Computed values

We ran r2SCAN+rVV10 on La-doped zinc-blende GaN (4.17% of cations replaced) (zero stress, one Ga46La2N48 special quasirandom structure (SQS)) and found that its mean Bader charge of Ga is 1.64 e, its mean Bader charge of La is 1.84 e and its mean Bader charge of N is -1.65 e. We ran r2SCAN+rVV10 on Zn/Hf co-doped rocksalt GaN with 25% Zn and 25% Hf on the cation sites (zero stress, one Ga24Zn12Hf12N48 special quasirandom structure (SQS)) and found that its mean Bader charge of Ga is 1.71 e, its mean Bader charge of Hf is 2.43 e, its mean Bader charge of Zn is 1.17 e and its mean Bader charge of N is -1.75 e. We ran r2SCAN+rVV10 on rock salt GaN with Mg on 8.33% of the cation sites and Si on 8.33% of the cation sites (stress-free, one quasi-random Ga40Mg4Si4N48 cell) and found that its mean Bader charge of Ga is 1.76 e, its mean Bader charge of Si is 3.10 e, its mean Bader charge of Mg is 1.72 e and its mean Bader charge of N is -1.87 e. We ran r2SCAN+rVV10 on m-phase ZrO2 (P21/c) containing gallium at 3.12% and niobium at 3.12% of all cations (zero stress, one Zr30GaNbO64 special quasirandom structure (SQS)) and found that its mean Bader charge of Ga is 2.02 e, its mean Bader charge of Zr is 2.68 e, its mean Bader charge of Nb is 2.87 e and its mean Bader charge of O is -1.33 e. When wurtzite-type GaN with lithium substituted on 4.17% and phosphorus on 4.17% of the cation sites (zero stress, one Ga44Li2P2N48 special quasirandom structure (SQS)) is calculated with r2SCAN+rVV10, the mean Bader charge of Ga is 1.67 e, the mean Bader charge of Li is 0.87 e, the mean Bader charge of P is 3.46 e and the mean Bader charge of N is -1.71 e. When (Be, O)-codoped zb-GaN (Be on 4.17% of cation sites, O on 4.17% of anion sites) (zero stress, one Ga46Be2N46O2 special quasirandom structure (SQS)) is calculated with r2SCAN+rVV10, the mean Bader charge of Ga is 1.66 e, the mean Bader charge of Be is 1.74 e, the mean Bader charge of N is -1.68 e and the mean Bader charge of O is -1.37 e. We ran r2SCAN+rVV10 on wurtzite GaN doped with 8.33% Y on the cation sites ((0001) film, equibiaxial strain +2%, one SQS realization, cell contents Ga44Y4N48) and found that its mean Bader charge of Ga is 1.64 e, its mean Bader charge of Y is 2.02 e and its mean Bader charge of N is -1.68 e. We ran r2SCAN+rVV10 on Ga0.75Sc0.25N in the NaCl (B1) structure containing 8.33% aluminum on the metal sites (zero stress, one Ga32Sc12Al4N48 special quasirandom structure (SQS)) and found that its mean Bader charge of Ga is 1.72 e, its mean Bader charge of Sc is 1.92 e, its mean Bader charge of Al is 2.52 e and its mean Bader charge of N is -1.84 e. When wurtzite-type GaN with calcium substituted on 16.7% and hafnium on 16.7% of the cation sites ((0001) film, equibiaxial strain -2%, one SQS realization, cell contents Ga32Ca8Hf8N48) is calculated with r2SCAN+rVV10, the mean Bader charge of Ga is 1.63 e, the mean Bader charge of Ca is 1.44 e, the mean Bader charge of Hf is 2.30 e and the mean Bader charge of N is -1.71 e. We ran r2SCAN+rVV10 on GaN in the flat-layer P6_3/mmc-type hexagonal structure (planarity imposed), with Mg on 8.33% and Nb on 4.17% of cation sites (zero stress, one Ga42Mg4Nb2N48 special quasirandom structure (SQS)) and found that its mean Bader charge of Ga is 1.70 e, its mean Bader charge of Mg is 1.71 e, its mean Bader charge of Nb is 2.39 e and its mean Bader charge of N is -1.73 e. We ran r2SCAN+rVV10 on zinc blende GaN co-doped with 16.7% Mg and 16.7% Ti on the cation sites (zero stress, one Ga32Mg8Ti8N48 special quasirandom structure (SQS)) and found that its mean Bader charge of Ga is 1.64 e, its mean Bader charge of Ti is 2.03 e, its mean Bader charge of Mg is 1.69 e and its mean Bader charge of N is -1.71 e. We ran r2SCAN+rVV10 on wurtzite-type GaN with calcium substituted on 12.5% and tin on 12.5% of the cation sites (zero stress, one Ga36Ca6Sn6N48 special quasirandom structure (SQS)) and found that its mean Bader charge of Ga is 1.64 e, its mean Bader charge of Sn is 2.01 e, its mean Bader charge of Ca is 1.45 e and its mean Bader charge of N is -1.67 e. When Ga-doped tetragonal (P42/nmc) HfO2 with Ga on 18.8% of cation sites and compensating vacancies on 4.69% of O sites (zero stress, one Hf26Ga6O61 special quasirandom structure (SQS)) is calculated with r2SCAN+rVV10 (remark: the tetragonal cell is distorted, and is tetragonal only on average), the mean Bader charge of Ga is 2.00 e, the mean Bader charge of Hf is 2.72 e and the mean Bader charge of O is -1.36 e. We ran r2SCAN+rVV10 on aluminum-doped Ga0.75Sc0.25N, hexagonal BN-like polymorph with planarity enforced, 25% cation-site doping (zero stress, one Ga24Sc12Al12N48 special quasirandom structure (SQS)) and found that its mean Bader charge of Ga is 1.68 e, its mean Bader charge of Al is 2.51 e, its mean Bader charge of Sc is 1.89 e and its mean Bader charge of N is -1.94 e. We ran r2SCAN+rVV10 on zinc blende GaN with Ca on 25% of the cation sites and Zr on 25% of the cation sites (stress-free, one quasi-random Ga24Ca12Zr12N48 cell) and found that its mean Bader charge of Ga is 1.59 e, its mean Bader charge of Zr is 2.24 e, its mean Bader charge of Ca is 1.44 e and its mean Bader charge of N is -1.71 e. We ran r2SCAN+rVV10 on wurtzite GaN doped with 4.17% B on the cation sites ((0001) film, equibiaxial strain 0%, one SQS realization, cell contents Ga46B2N48) and found that its mean Bader charge of Ga is 1.67 e, its mean Bader charge of B is 2.20 e and its mean Bader charge of N is -1.69 e. When GaN in the NaCl (B1) structure containing 8.33% indium on the metal sites (zero stress, one Ga44In4N48 special quasirandom structure (SQS)) is calculated with r2SCAN+rVV10, the mean Bader charge of Ga is 1.75 e, the mean Bader charge of In is 1.75 e and the mean Bader charge of N is -1.75 e. We ran r2SCAN+rVV10 on GaN in the NaCl (B1) structure containing 8.33% gadolinium on the metal sites (zero stress, one Ga44Gd4N48 special quasirandom structure (SQS)) and found that its mean Bader charge of Ga is 1.72 e, its mean Bader charge of Gd is 1.95 e and its mean Bader charge of N is -1.74 e. When lanthanum-doped GaN, hexagonal BN-like polymorph with planarity enforced, 16.7% cation-site doping (wz (0001) in-plane lattice, ε∥ = +2%, 1 SQS, Ga40La8N48) is calculated with r2SCAN+rVV10, the mean Bader charge of Ga is 1.63 e, the mean Bader charge of La is 1.87 e and the mean Bader charge of N is -1.67 e. When layered hexagonal (held flat) GaN with Li on 12.5% of the cation sites and Nb on 12.5% of the cation sites (stress-free, one quasi-random Ga36Li6Nb6N48 cell) is calculated with r2SCAN+rVV10, the mean Bader charge of Ga is 1.68 e, the mean Bader charge of Nb is 2.39 e, the mean Bader charge of Li is 0.88 e and the mean Bader charge of N is -1.67 e. We ran r2SCAN+rVV10 on gadolinium-doped GaN, hexagonal BN-like polymorph with planarity enforced, 16.7% cation-site doping (wz (0001) in-plane lattice, ε∥ = -3%, 1 SQS, Ga40Gd8N48) and found that its mean Bader charge of Ga is 1.61 e, its mean Bader charge of Gd is 1.94 e and its mean Bader charge of N is -1.66 e. We ran r2SCAN+rVV10 on wurtzite-type GaN with magnesium substituted on 8.33% and titanium on 8.33% of the cation sites (zero stress, one Ga40Mg4Ti4N48 special quasirandom structure (SQS)) and found that its mean Bader charge of Ga is 1.66 e, its mean Bader charge of Mg is 1.70 e, its mean Bader charge of Ti is 2.04 e and its mean Bader charge of N is -1.70 e. We ran r2SCAN+rVV10 on wurtzite GaN with La on 33.3% of the cation sites ((0001) film at -1% biaxial strain, one quasi-random Ga32La16N48 cell) and found that its mean Bader charge of Ga is 1.59 e, its mean Bader charge of La is 1.82 e and its mean Bader charge of N is -1.67 e. We ran r2SCAN+rVV10 on wurtzite-type GaN with zinc substituted on 25% and molybdenum on 8.33% of the cation sites (zero stress, one Ga32Zn12Mo4N48 special quasirandom structure (SQS)) and found that its mean Bader charge of Ga is 1.66 e, its mean Bader charge of Mo is 2.23 e, its mean Bader charge of Zn is 1.12 e and its mean Bader charge of N is -1.57 e.